DFT results

Q: What does DFT (r2SCAN) give for a neutral Ag vacancy in Rb2AgAuH6 in I4/mmm (40-atom cell)?
A: The mean radial displacement of the defect's first coordination shell (positive outward) is 0.862 angstrom and the maximum atomic displacement in the host lattice is 0.862 angstrom.

Q: What does DFT (r2SCAN) give for a scandium dopant on a barium site (Sc_{Ba}) (site 3 of 3) in hexagonal perovskite Ba5Nb4O15 (1 out of 5)?
A: The lattice constant a is 5.831 angstrom, the cell parameter along the c axis is 11.84 angstrom, the mean distance between the dopant and its 12 nearest neighbours is 2.861 angstrom and the ΔV_atom/V_atom is -0.724 %.

Q: What does DFT (PBEsol) give for a neutral Au-on-Pd antisite (site 5 of 5) in Pd12Au3Sb in P4/mmm (32-atom cell, from the pure elements)?
A: The E_form is 0.2 eV.

Q: What does rMGGAC give for a two-dimensional structure of rhombohedral Hf3ZrS8 in R-3m (1-layer-thick film)?
A: The electron affinity χ is 5.1 eV.

Task: estimate the DFT (PBEsol) result for monoclinic Zn3Cd2HgTe6 in Cm.
Answer: hole effective mass (harmonic mean over directions) 0.151 mₑ

Task: estimate the hybrid DFT (HSE06) result for the (100) surface plane of monoclinic SrYAgSe3 in P21/m (8.0 Å thick film).
Answer: computed VBM–CBM gap 2.2 eV

Task: estimate the DFT (PBEsol) result for a mercury dopant on a gallium site (Hg_{Ga}) in tetragonal Y2CuGa in P4/mmm (1 out of 8).
Answer: substitution energy 0.2 eV

Task: estimate the r2SCAN+D3(BJ) result for the (100) surface plane of tetragonal CePdAl3 (10.6 Å thick film).
Answer: E_vac − E_F 4.1 eV

Task: estimate the WC result for a (010) slab of Fe2P2O7 (roughly 12 angstroms thick).
Answer: total magnetic moment per atom 0.7 μ_B/atom

Q: What does DFT (LDA) give for an antimony dopant on a tin site (Sb_{Sn}) (site 2 of 3) in monoclinic HfSn3S8 in Pm (1 out of 6) (remark: doubtful: it includes the strain energy of another functional's geometry)?
A: The substitution energy is 0.5 eV.

Q: What does hybrid DFT (HSE06) give for hexagonal NiIn6Bi2 in P-62m (remark: doubtful)?
A: The density of states within about 0.2 eV of the Fermi energy is 0.345 states/eV per atom.

Q: What does r2SCAN+SOC give for an iridium dopant on a ruthenium site (Ir_{Ru}) in orthorhombic Ru2NiAg in Cmmm (1 out of 18) (remark: doubtful: it includes the strain energy of another functional's geometry)?
A: The substitution energy is -0.3 eV.

Q: What does hybrid DFT (HSE06) give for a nitrogen dopant on an oxygen site (N_{O}) in orthorhombic Cs2IrOCl5 in Cmcm (1 out of 4) (remark: doubtful)?
A: The computed largest spacing between adjacent energy levels near the Fermi level is 1.981 eV.

Q: What does BEEF-vdW give for a tungsten dopant on a tantalum site (W_{Ta}) (15-fold site) in μ-phase Ta7Ni6 (1 out of 28)?
A: The density of states within about 0.4 eV of the Fermi energy is 0.952 states/eV per atom.

Task: estimate the r2SCAN+rVV10 result for Mn substituting for Cr (site 1 of 2) in Cr3C2 in Cmcm (1 in 18).
Answer: density of states within about 0.4 eV of the Fermi energy 0.743 states/eV per atom

Q: What does r2SCAN+D3(BJ)-ATM give for a carbon dopant on an oxygen site (C_{O}) in trigonal Zr2O in P-3m1 (1 out of 9)?
A: The density of states within about 0.4 eV of the Fermi energy is 0.415 states/eV per atom.

Task: estimate the DFT (r2SCAN) result for the (010) surface of SrMg5Pd2 in Immm (12.2 Å film).
Answer: surface formation energy 0.8 J/m²

Q: What does PET-OMAD-S (machine-learned potential) give for hexagonal Al2PAs in P-6m2?
A: The formation energy is -0.3 eV/atom.

Q: What does r2SCAN+D3(BJ) give for a neutral In vacancy (site 2 of 5) in In5GaSe6 in P3m1 (36-atom cell, from the pure elements) (remark: doubtful)?
A: The E_form is 2.9 eV.

Task: estimate the hybrid DFT (HSE06) result for a neutral scandium vacancy defect (v_{Sc}) (next to 4 Pt, 5 Sc and 3 Sn) in monoclinic Sc2PtSn in P21/m (supercell of 32 atoms).
Answer: density of states within about 0.4 eV of the Fermi energy 0.282 states/eV per atom

Task: estimate the LAK result for cubic W3Ga in Pm-3n.
Answer: density of states within about 0.4 eV of the Fermi energy 0.363 states/eV per atom

Q: What does mBEEF give for an indium dopant on a cadmium site (In_{Cd}) (site 3 of 3) in monoclinic MgCd5Te6 in P2 (1 out of 10) (remark: doubtful)?
A: The net μ_spin per cell is 0.492 Bohr magnetons and the maximum site-projected spin moment is 0.133 Bohr magnetons.

Q: What does OFR2 give for Fe substituting for Ni (site 3 of 4) in Pt3Ni4 in R3m (25% Fe)?
A: The density of states within about 0.4 eV of the Fermi energy is 1.109 states/eV per atom, the degree of spin polarisation around E_F is -50.09 %, the net μ_spin per cell is 5.756 Bohr magnetons and the maximum site-projected spin moment is 2.842 Bohr magnetons.

Task: estimate the WC result for hexagonal Ca2Pd6Ge3 in P-62m (remark: doubtful: it includes the strain energy of another functional's geometry).
Answer: formation energy -0.6 eV/atom